Simulation summary

compound & case & functional & remark & result \\
\hline
bare Ni(111) & ordered monolayer of the carboxylic acid C9H18O2 (R-COOH → RCOO* + ½ H2, R = octyl), 4.81 molecules per nm², 1 per cell & BEEF-vdW on rev-vdW-DF2 geometries & this kind of calculation missed its lab check; such changes were mostly too negative & WF shift vs. uncoated substrate -1.34 eV \\
(0001) surface of β-Si3N4 with OH and NH coverages of 6.0 and 6.0 nm⁻² & ordered monolayer of the silanetriol C7H10O3Si (O-H* + R-Si(OH)3 → O-Si(OH)2R* + H2O, R = benzyl), grafting density 4 molecules/nm², 2 per simulation cell & rev-vdW-DF2 & this kind of calculation missed its lab check; such changes were mostly too negative; the silanes aren't cross-linked & coating-induced work function change Δφ from the vacuum level shift under flat-band conditions -1.18 eV \\
clean (110) facet of RuO2 & ordered monolayer of the thiol C18H38S (R-SH → RS* + H*, R = octadecyl, H* on a surface anion), grafting density 5.1 molecules/nm², 2 per simulation cell & BEEF-vdW on rev-vdW-DF2 geometries & this kind of calculation missed its lab check; r2SCAN+rVV10's magnetism here may be an artefact; such changes were mostly too negative; without spin, though the layer may be magnetic & WF shift vs. uncoated substrate -2.00 eV \\
monoclinic HfO2(001) hydroxylated to 7.6 bridging OH nm⁻² & ordered monolayer of the silanetriol C10H7F17O3Si (O-H* + R-Si(OH)3 → O-Si(OH)2R* + H2O, R = 1H,1H,2H,2H-perfluorodecyl), grafting density 3.79 molecules/nm², 1 per simulation cell & BEEF-vdW on rev-vdW-DF2 geometries & this kind of calculation missed its lab check; such changes were mostly too negative; the silanes aren't cross-linked & coating-induced work function change Δφ from the vacuum level shift under flat-band conditions 1.33 eV \\
adsorbate-free α-Al2O3(1-102) & ordered monolayer of the amine C12H27N (R-NH2 → RNH2*, R = dodecyl), grafting density 2.74 molecules/nm², 2 per simulation cell & optB88-vdW on rev-vdW-DF2 geometries & this kind of calculation missed its lab check; such changes were mostly too negative & coating-induced work function change Δφ from the vacuum level shift under flat-band conditions -2.05 eV \\
bare rutile GeO2(110) & ordered monolayer of the amine C18H39N (R-NH2 → RNH2*, R = octadecyl), 2.8 molecules per nm², 1 per cell & optB88-vdW on rev-vdW-DF2 geometries & this kind of calculation missed its lab check; sensitive to the slab's thickness; such changes were mostly too negative & coating-induced work function change Δφ from the vacuum level shift under flat-band conditions -2.76 eV \\
clean β-Ga2O3 (010) surface & ordered monolayer of the amine C6H7N (R-NH2 → RNH2*, R = phenyl), grafting density 2.91 molecules/nm², 2 per simulation cell & BEEF-vdW on rev-vdW-DF2 geometries & this kind of calculation missed its lab check; such changes were mostly too negative & coating-induced work function change Δφ from the vacuum level shift under flat-band conditions -1.46 eV \\
clean Au(111) & ordered monolayer of the alcohol C8H18O (R-OH → RO* + ½ H2, R = octyl), grafting density 4.58 molecules/nm², 1 per simulation cell & r2SCAN+rVV10 on rev-vdW-DF2 geometries & this kind of calculation missed its lab check; such changes were mostly too negative; without the herringbone reconstruction & WF shift vs. uncoated substrate -0.70 eV \\
clean Nb(110) & ordered monolayer of the thiol C8H18S (R-SH → RS* + ½ H2, R = octyl), grafting density 3.72 molecules/nm², 2 per simulation cell & optB88-vdW on rev-vdW-DF2 geometries & this kind of calculation missed its lab check; such changes were mostly too negative; noisy by about 0.05 eV & WF shift vs. uncoated substrate -1.87 eV \\
clean Pt(111) & ordered monolayer of the phosphonic acid C2H7O3P (R-PO(OH)2 → RPO3H* + ½ H2, R = ethyl), grafting density 3.75 molecules/nm², 1 per simulation cell & BEEF-vdW on rev-vdW-DF2 geometries & this kind of calculation missed its lab check; such changes were mostly too negative & WF shift vs. uncoated substrate -1.59 eV \\
clean W(110) & ordered monolayer of the carboxylic acid C13H26O2 (R-COOH → RCOO* + ½ H2, R = dodecyl), grafting density 4.72 molecules/nm², 1 per simulation cell & optB88-vdW on rev-vdW-DF2 geometries & this kind of calculation missed its lab check; such changes were mostly too negative; noisy by about 0.05 eV; a carboxylate has bent over, and binds through its carbon too & WF shift vs. uncoated substrate -1.09 eV \\
clean Re(0001) & ordered monolayer of the thiol C4H10S (R-SH → RS* + ½ H2, R = butyl), grafting density 5.08 molecules/nm², 1 per simulation cell & optB88-vdW on rev-vdW-DF2 geometries & this kind of calculation missed its lab check; such changes were mostly too negative; noisy by about 0.05 eV & WF shift vs. uncoated substrate -1.53 eV \\